Computed values

1. Ba1 Cu3 O4 (space group Cmmm), under uniaxial strain of +2.25% in the [001] direction, other dimensions fixed: DFT-LDA (remark: doubtful) net spin moment 0.00 μ_B/atom
2. Au3 Ca2 Ga4 Ni1 (space group P4̄m2): TASK theoretical band gap 0.00 eV
3. Hf1 Te6 V1 Zr1 (space group Cm), opposite spins on successive (001) layers: r2SCAN+D3(BJ) average DOS within approximately ±0.4 eV of the Fermi level 0.407 states/eV per atom, maximum local spin moment 1.939 μB
4. C₈H₅ClN₂O₆ (space group P1̄): HSE06+D3(BJ) theoretical smallest valence-to-conduction band gap at the same k-point 3.785 eV
5. C2 Ga2 Ti1 Zr3 (space group P3m1): GGA-PBEsol (remark: without LO-TO splitting) highest Γ-point phonon frequency 602 cm⁻¹
6. Ba2 Ca1 Mo1 O6 (space group C2/m): HSE theoretical band gap 3.63 eV
7. As4 In7 N2 P1 (space group Imm2): PET-OMAD-S+D3(BJ) (machine-learned potential) VRH shear modulus G 29.09 GPa, E_Hill 77.47 GPa, Poisson's ratio νH in the Hill approximation 0.332, estimated Vickers hardness (empirical correlation) 4.393 GPa, polycrystalline longitudinal sound velocity 4.383 km s⁻¹, polycrystalline transverse sound velocity 2.200 km s⁻¹
8. Ag4 F2 S1 (space group I4/mmm): r2SCAN+D3(BJ) hole conductivity effective mass (directional harmonic mean) 0.799 m_e
9. Al1 As2 Ga1 Pd10 (space group I4/mmm): optB86b-vdW (remark: doubtful: it includes the strain energy of another functional's geometry) formation energy from the elements -0.51 eV/atom
10. LiHfIrSn (space group F-43m): DFT-LDA volume per atom 15.9 Å³ per atom
11. Sn3Pb2Si (space group P3m1): GGA-PBEsol volume per atom 34.1 Å³ per atom
12. Br6 Sn1 Tl2 (space group Fm3̄m): WC (remark: doubtful: it includes the strain energy of another functional's geometry) formation energy from the elements -0.85 eV/atom